According to PET-OMat-S (machine-learned potential), a (11-20) slab of BaAlSnH in P3m1, no. 156 (thickness t = 11.4 Å) has a surface energy per unit area of 0.67 J m⁻².
According to HSE06, the (100) surface of Cs2SnCl3Br in I4mm (11.0 Å film) has a surface energy per unit area of 0.08 J m⁻².
According to r2SCAN, a (010) slab of ZrNbNiP in P2$_{1}$/m, no. 11 (thickness t = 5.3 Å) has a surface energy per unit area of 2.37 J m⁻².
At the PET-OMat-S (machine-learned potential) level, the (100) surface of W3Mo in I4/mmm (6.7 Å film) shows a surface energy per unit area of 3.12 J m⁻².
According to r2SCAN, the (001) surface of Zr8CN2 in C2/m (4.9 Å film) has a surface energy per unit area of 1.63 J m⁻².
According to r2SCAN, a (11-20) slab of SrMg$_{2}$Zn$_{2}$In$_{2}$ in R-3m, no. 166 (thickness t = 6.9 Å) has a surface energy per unit area of 0.73 J m⁻².
At the HSEsol+SOC level, a (110) slab of Ba$_{2}$LaAu in P4mm, no. 99 (thickness t = 11.1 Å) (remark: doubtful: it includes the strain energy of another functional's geometry) shows a surface energy per unit area of 0.46 J m⁻².
According to r2SCAN+rVV10, a (11-20) slab of InAl$_{2}$NAs$_{2}$ in P3m1, no. 156 (thickness t = 3.9 Å) has a surface energy per unit area of 0.70 J m⁻².
According to HISS, the (11-20) surface of PtAg2Cu3 in R3m (8.1 Å film) (remark: doubtful: it includes the strain energy of another functional's geometry) has a surface energy per unit area of 1.33 J m⁻².
According to r2SCAN, a (001) slab of Ag$_{8}$Al in I4/mmm, no. 139 (thickness t = 4.1 Å) has a surface energy per unit area of 1.04 J m⁻².
According to r2SCAN+SOC, a (11-20) slab of InB$_{3}$N$_{4}$ in P3m1, no. 156 (thickness t = 5.5 Å) (remark: doubtful: it includes the strain energy of another functional's geometry) has a surface energy per unit area of -2.01 J m⁻².
At the PBEsol level, a (100) slab of CuIn$_{2}$AsS$_{2}$ in I-4m2, no. 119 (thickness t = 6.1 Å) shows a surface energy per unit area of 0.57 J m⁻².
According to PBEsol, the (100) surface of KGeNO in Pca21 (11.5 Å film) has a surface energy per unit area of 0.87 J m⁻².
At the PET-OMAD-S (machine-learned potential) level, a (100) slab of MgCu$_{2}$SiS$_{4}$ in I-42m, no. 121 (thickness t = 8.1 Å) shows a surface energy per unit area of 1.02 J m⁻².
At the PBEsol level, a (010) slab of SrCa$_{2}$Au in Pnma, no. 62 (thickness t = 9.9 Å) shows a surface energy per unit area of 0.49 J m⁻².
According to r2SCAN+D3(BJ), a (100) slab of YHf$_{2}$Zr$_{3}$N$_{6}$ in C2/m, no. 12 (thickness t = 20.6 Å) has a surface energy per unit area of 2.05 J m⁻².
According to MEAM (force field), the (10-10) surface of Co5Ni in P-62m (3.7 Å film) has a surface energy per unit area of 2.01 J m⁻².
According to r2SCAN+D3(BJ), the (110) surface of Rb2NaRhF6 in Fm-3m (9.0 Å film) has a surface energy per unit area of 0.65 J m⁻².
According to PBEsol, a (100) slab of HgZn$_{2}$Te$_{3}$ in I-4m2, no. 119 (thickness t = 6.6 Å) has a surface energy per unit area of 0.30 J m⁻².
According to LDA, the (110) surface of TiRuRhIn in F-43m (8.8 Å film) (remark: doubtful: it includes the strain energy of another functional's geometry) has a surface energy per unit area of 2.19 J m⁻².
According to PET-OMat-S+D3(BJ) (machine-learned potential), a (110) slab of tetragonal AgInSe$_{2}$ (thickness t = 8.6 Å) has a surface energy per unit area of 0.46 J m⁻².
At the PBEsol level, the (100) surface of USbSe in P4/nmm (6.1 Å film) shows a surface energy per unit area of 0.98 J m⁻².
According to AM05, a (100) slab of D022-TiNi$_{3}$ (thickness t = 3.5 Å) (remark: doubtful: it includes the strain energy of another functional's geometry) has a surface energy per unit area of 2.97 J m⁻².
According to rev-vdW-DF2, a (001) slab of Cd$_{4}$SnS$_{5}$ in I4/mmm, no. 139 (thickness t = 13.6 Å) (remark: doubtful: it includes the strain energy of another functional's geometry) has a surface energy per unit area of 0.53 J m⁻².